DFT results

aqueous cleavage of the In-O bond of In(OH)2(H2O)-OIn(OH)2(H2O) (a cluster model of In2O3) by oxalic acid, with 3 extra explicit water molecules and 1 M etchant, route where the new group first attaches to the metal
functional: ωB97M-V/C-PCM//B3LYP-D4
remark: this method missed its lab check; the metal has fewer neighbors than in many solids, so may react far more easily than its film; the metal may hold too few waters; ωB97M-V's barriers on metals are below measured ones; forms with a further bridge, which can be much lower, were left out
Gibbs free energy barrier at 25 °C (largest rise from the reactants or any preceding minimum): 56.2 kJ/mol
log10(k_Eyring/s⁻¹) per bond at 25 °C with 1 mol/L etchant: 2.9

amorphous In-Ga oxide (In:Ga = 3:1), O atom (neighbours Ga at 1.88 Å (which has 4 O), In at 2.17 Å (5 O), In at 2.19 Å (6 O), In at 2.29 Å (6 O)), defect-free, quenched sample 5, 1 eV broadening, energy scale calibrated to ZnO's measured peak
functional: LAK with a full core hole on r2SCAN geometries
remark: such values missed their lab check; a learned potential made the glass
oxygen K-edge XAS onset (0.25 Mb cross-section threshold): 532.43 eV
O K-edge XAS centroid (528–548 eV): 538.40 eV
O K-edge XAS peak position (1st of 3 peaks): 534.4 eV
hν at the 2nd of 3 O K-edge absorption maxima: 537.6 eV
O K-edge absorption peak energy (3rd of 3 peaks): 540.7 eV

Dy2O3 (Ia-3), Nb on Dy's site, on the 8a site with 6 O neighbours at a mean 2.28 Å
functional: DFT-HSE06
nearest-neighbour Nb–O distance, charge state -1: 2.30 Å
off-center distance of the Nb dopant, charge state -1: 0.01 Å

cleavage of CH2CCN* into CH2CC* and N* on the Al/Cu-terminated (101) surface of θ-phase CuAl2
functional: rev-vdW-DF2
remark: this method missed its lab check
activation energy from the adsorbed reactant: 0.79 eV

half-monolayer (2×1) phase of O in triply coordinated sites on W(110), Ti atom (in Cl3Ti; bonded to 3 Cl, and to 2 O of the surface) of the adsorbed product of the step TiCl4 → TiCl3* + Cl*, coverage 0.88 × 10¹⁴ cm⁻²
functional: r2SCAN+rVV10
remark: the product may have lower forms
smallest bond length d(Ti–Cl): 2.22 Å
max. Ti-Cl bond distance: 2.57 Å
d_min(Ti_ads–O_surf): 1.87 Å
longest adsorbate–surface Ti–O bond: 1.96 Å
height above the topmost non-hydrogen atom of the adsorbate-free surface: 1.2 Å

gas-phase dissociative electron attachment e⁻ + Co(acac)(CO) → Co(acac)⁻ + CO, acac: acetylacetonato
functional: PBE0-D3(BJ)//ωB97X-D3(BJ)
remark: not checked against measurements
0 K thermochemical threshold energy: 1.49 eV

Sb on Si's site near the interface of SiO2 on Si(001) (model 3), layer: amorphous SiO2, distance from interface 2: 1.2 Å, bonded atoms: 4 O
functional: DFT-r2SCAN
remark: one site in one model; includes a wider rearrangement of the stack; not converged with the cell's size; the same calculation in HSE06 missed its lab check
energy of the +1/0 charge transition level above the valence-band maximum of silicon: 0.20 eV
energy of the 0/-1 charge transition level above the valence-band maximum of silicon: 0.53 eV

ordered Mg0.75Cd0.25Te (P-43m, cubic), P-for-Cd substitution, ordered alloy
functional: DFT-HSE06
remark: a charge may not be stable
PL FWHM (300 K, hole capture, initial charge 0): 0.51 eV

ZnBr2 (CdI2 type) on HfSe2 as a parallel bilayer in the eclipsed AbC AbC stacking, site letters run upward, cations lowercase and anions uppercase, layers constrained to equal in-plane lattice constants
functional: r2SCAN+rVV10
remark: not checked against measurements; rough, as the fitted sliding curve is poor
interlayer shear mode of rigid layers: 13.9 1/cm

the aqueous cleavage of the Hf-O bond of Hf(OH)3-OHf(OH)3 (a cluster model of HfO2) by H3PO4, no further explicit waters, etchant at 1 mol/L, a path on which the metal first binds the new group
functional: r2SCAN-D4/SMD//B3LYP-D4
remark: this method missed its lab check; includes the metal's uptake of water; the metal may hold too few waters; forms with a further bridge, which can be much lower, were left out
ΔG of the reactant complex vs. separated reactants (25 °C): -29.2 kJ/mol
Gibbs energy change at 25 °C from the separated reactants to the first intermediate (bond uncleaved, metal bearing a new group other than water): -35.2 kJ/mol
G(INT2) − G(separated reactants) at 25 °C (bond intact, new non-aqua ligand on the metal): -83.4 kJ/mol
G(INT3) − G(separated reactants) at 25 °C with the bond intact and a new non-water group bound to the metal: -56.8 kJ/mol
ΔG (separated reactants → TS4, Hf–O bond forms, T = 25 °C): -45.6 kJ/mol
Gibbs energy of I4 with respect to the separated reactants at 25 °C, intact-bond species with a new non-water group on the metal: -85.0 kJ/mol

molybdenum (Mo) (Im-3m, cubic), (100) cleavage through a layer of substitutional Al on Mo sites, 2.52 Al atoms/nm² (1 per 4 primitive surface cells), charge-neutral supercell, cleaved between atomic layers 1.58 Å apart
functional: RPBE on rescaled r2SCAN geometries
remark: not checked against measurements; may be of another magnetic state
change in rigid work of separation per Al atom relative to the pure crystal: -1.38 eV
peak cohesive stress in unrelaxed cleavage, approximated by the stress at r2SCAN's peak-stress opening: 35.4 GPa
relative change in maximum cleavage stress with respect to the pristine crystal, estimated at the separation where the r²SCAN traction peaks: -4.8 %

bare SnO2(110) in the rutile structure, ordered monolayer of the thiol C7H8S (R-SH → RS* + H*, R = benzyl, H* on a surface anion)
functional: optB88-vdW on rev-vdW-DF2 geometries
remark: not checked against measurements; sensitive to the slab's thickness; a small difference, which magnifies errors
energy change per molecule added on taking the packing density from 2.33 to 3.11 per nm² (negative if energy is released): -2.0 eV
energy change per molecule added on taking the packing density from 3.11 to 4.66 per nm² (negative if energy is released): -0.9 eV